Within r2SCAN, LaRh2SnSb (space group P4/nmm, no. 129) is found to have an electrons per atom (filled shells, Sn 5s) of 1.3, a band centre from the Fermi level (filled shells, Sn 5s) of -7.88 eV, an electrons per atom (filled shells, Sn 5p) of 2.6, a band centre from the Fermi level (filled shells, Sn 5p) of -3.13 eV, an electrons per atom (filled shells, Sb 5s) of 1.5 and a band centre from the Fermi level (filled shells, Sb 5s) of -10.22 eV. Within r2SCAN, V2Ni8Pd (space group P-1, no. 2) is found to have a volume of 11 Å³ per atom. Within r2SCAN, TiVPt2 (space group P4/mmm) is found to have a nearest neighbours (Ti–Pt) of 2.76 Å and a nearest neighbours (V–Pt) of 2.76 Å. Within r2SCAN, SrLaMgZn (space group F-43m) is found to have an energy of formation of -0.1 eV per atom. BaFe2IrO6(O2) (space group C2/m, no. 12) was studied in HSE06, where its theoretical band gap equals 0.8 eV. ScBr4 (space group C2/m, no. 12) was studied in r²SCAN+rVV10 shifted to the HSE06 gap, where its refractive index at long wavelengths equals 1.84, its electronic permittivity equals 3.40, its refractive index at 589 nm equals 1.90, its birefringence at long wavelengths equals 0.135, its birefringence at 589 nm equals 0.152 and its Abbe number equals 19. Within r2SCAN, BaAg2Ga6 (space group Immm, no. 71) is found to have a unscreened plasma energy of free electrons of 4.47 eV, a least unscreened plasma energy over polarisations of 3.86 eV, a lowest plasmon of 11.87 eV, a plasmonic quality −ε1/ε2 at 633 nm of 0.02, a sunlight absorbed by an opaque piece of 40 % and a daylight through a 10 nm film of 15 %. Within r2SCAN, V3Zn (space group Cmmm, no. 65) is found to have a volume of 13 Å³ per atom. Sr2MgAl7 (space group P-4m2) was studied in r2SCAN, where its nearest neighbours (Al–Al) equals 2.61 Å, its nearest neighbours (Mg–Al) equals 2.75 Å and its nearest neighbours (Sr–Al) equals 3.40 Å. Within r2SCAN, Sc3Zn11 (space group Immm, no. 71) is found to have a mean Bader charge (Sc) of 1.55 e and a mean Bader charge (Zn) of -0.42 e. BaCu5GaP2 (space group P4/mmm) was studied in r2SCAN, where its electrons per atom (filled shells, Ba 5p) equals 6.0, its band centre from the Fermi level (filled shells, Ba 5p) equals -13.88 eV, its electrons per atom (filled shells, Cu 3d) equals 9.7, its band centre from the Fermi level (filled shells, Cu 3d) equals -3.53 eV, its electrons per atom (filled shells, Ga 4s) equals 1.4 and its band centre from the Fermi level (filled shells, Ga 4s) equals -7.07 eV. Within r2SCAN, ScRhAl5 (space group P4/mmm) is found to have a mean Bader basin volume (Sc) of 11.5 Å³, a mean Bader basin volume (Rh) of 36.4 Å³ and a mean Bader basin volume (Al) of 14.0 Å³. CaPd7Bi2 (space group I4/mmm, no. 139) was studied in r2SCAN, where its plasma frequency equals 4.00 eV, its rms Fermi velocity equals 7.23 ×10⁵ m/s, its resistivity times mean free path equals 23.5 ×10⁻¹⁶ Ω m², its lowest plasma frequency equals 3.86 eV, its highest plasma frequency equals 4.25 eV and its resistivity times mean free path along best axis equals 21.8 ×10⁻¹⁶ Ω m². C28H34N4 (space group P-1, no. 2) was studied in r²SCAN+rVV10, where its mean Bader basin volume (C) equals 9.6 Å³, its mean Bader basin volume (H) equals 6.8 Å³ and its mean Bader basin volume (N) equals 13.2 Å³. Within r2SCAN, Hf3Ti3NiSb2 (space group P-62m) is found to have a quadrupole coupling size (Ti) of 20.9 MHz, a highest NQR line (Ti) of 4.15 MHz, a field gradient Vzz (Ni) of 6.01 ×10²¹ V/m², a field gradient's asymmetry (Ni) of 0.03, a quadrupole coupling size (Ni) of 23.5 MHz and a highest NQR line (Ni) of 11.8 MHz. MgHfRhZn (space group F-43m, no. 216) was studied in r2SCAN, where its elastic constant (C11) equals 170 GPa, its elastic constant (C12) equals 110 GPa and its elastic constant (C44) equals 69.9 GPa.